Computed values

R-3c sodium nitrate (10-11)/P6<sub>3</sub>mc zinc oxide (11-20) interface by r2SCAN+rVV10 => work of separation 0.536 J/m2, shortest distance across the interface 2.03 Å, interface dipole Δ -1.02 eV
Mn<sub>5</sub>B<sub>6</sub> in Cmmm, #65 by r²SCAN => net magnetic moment μ 1.03 Bohr magnetons per atom
BiBrTe on antimonene by r2SCAN+rVV10 with HSE06 band edges => band offset CBM(BiBrTe) − CBM(antimonene) -1.07 eV
NbW<sub>9</sub> in R-3m, #166, (0001)-oriented surface by r²SCAN => vacuum work function 3.68 eV
R-3m yttrium oxyfluoride (01-12)/C222<sub>1</sub> Y<sub>3</sub>TaO<sub>7</sub>(110) interface, lattice match 2 by r2SCAN+rVV10 with HSE06 band edges => band offset VBM(YOF) − VBM(Y<sub>3</sub>TaO<sub>7</sub>) -0.270 eV, band offset CBM(YOF) − CBM(Y<sub>3</sub>TaO<sub>7</sub>) 1.32 eV
InGaN<sub>2</sub> in Pna2<sub>1</sub>, #33, carriers: electrons by HSE06 with spin-orbit coupling where it matters, over all directions => m<sub>e</sub>* 0.15 m_0
P-3m1 CaO<sub>2</sub>H<sub>2</sub>(0001)/R-3 scandium chloride (0001) interface by r2SCAN+rVV10 => work of separation 0.213 J/m2, shortest distance across the interface 2.80 Å, interface dipole Δ -0.0691 eV
Fm-3m aluminum(100)/P-42<sub>1</sub>c tetrapalladium sulfide (110) interface, lattice match 4 by r2SCAN+rVV10 => work of separation 4.60 J/m2, shortest distance across the interface 2.46 Å, contact potential V<sub>c</sub> -0.354 eV